DFT results

| Crystal | Space group | Case | Functional | Remark | Result |
|---|---|---|---|---|---|
| PdNiCuIn2 | P3m1 | neutral Pd interstitial, 30-atom cell | HSE06 | - | density of states within about 0.4 eV of the Fermi level 0.316 states/eV per atom |
| CuPt5Mg4 | #123 | - | SOGGA | doubtful | density of states within about 0.4 eV of the Fermi level 0.280 states/eV per atom |
| Al4Cu2Ag | #166 | Hg atom occupying an Al lattice site (next to 12 Al), 1 in 16 | GGA-PBEsol | - | density of states within about 0.4 eV of the Fermi level 0.282 states/eV per atom |
| Zn4Pd4Ba3 | #217 | - | r²SCAN | - | density of states within about 0.4 eV of the Fermi level 0.534 states/eV per atom |
| Cu11Sb3 | Pm | Pd substituting for Cu (site 6 of 6), 1 in 22 | SCAN+rVV10 | - | density of states within about 0.4 eV of the Fermi level 0.254 states/eV per atom |
| ZrCo3Si2 | C2/m | neutral Zr-on-Co antisite (site 1 of 5), 36-atom cell | GGA-PBEsol | - | density of states within about 0.4 eV of the Fermi level 0.675 states/eV per atom |
| Al3Cu2La | #191 | neutral Al-on-Cu antisite defect, 72-atom cell | r2SCAN+SOC | - | density of states within about 0.4 eV of the Fermi level 0.288 states/eV per atom |
| AlPtHf | #157 | neutral missing Al atom, 27-atom cell | SCAN+rVV10 | - | density of states within about 0.4 eV of the Fermi level 0.456 states/eV per atom |
| In7Te | #225 | neutral N interstitial, 32-atom cell | HSE06 | - | density of states within about 0.4 eV of the Fermi level 0.404 states/eV per atom |
| MoP2 | #36 | Ag atom occupying a Mo lattice site, 25% Ag | WC | - | density of states within about 0.4 eV of the Fermi level 0.332 states/eV per atom |
| In3ZnAg3 | #194 | Li atom occupying a Zn lattice site, 1 in 4 | r²SCAN | doubtful | density of states within about 0.4 eV of the Fermi level 0.313 states/eV per atom |
| SnAg2La5 | #140 | Lu atom occupying a La lattice site (12-fold site), 1 in 20 | GGA-PBEsol | - | density of states within about 0.4 eV of the Fermi level 1.284 states/eV per atom |
| PtLa2Se | #194 | neutral Pt-on-Se antisite defect, 32-atom cell | r²SCAN | - | density of states within about 0.4 eV of the Fermi level 0.649 states/eV per atom |
| 6H-FeBaO3 | - | Re atom occupying a Fe lattice site (site 1 of 2), 1 in 6 | HSE06 | - | density of states within about 0.4 eV of the Fermi level 0.032 states/eV per atom; spin polarisation near the Fermi level 95.68 %; net spin moment of the cell 23 μB; largest spin moment on one atom 3.999 μB |
| Zr4N3 | P-1 | Mo substituting for Zr (5-fold site), 1 in 16 | optPBE-vdW | - | density of states within about 0.4 eV of the Fermi level 0.433 states/eV per atom |
| AlCuGe | #216 | - | MS0 | - | density of states within about 0.4 eV of the Fermi level 0.255 states/eV per atom |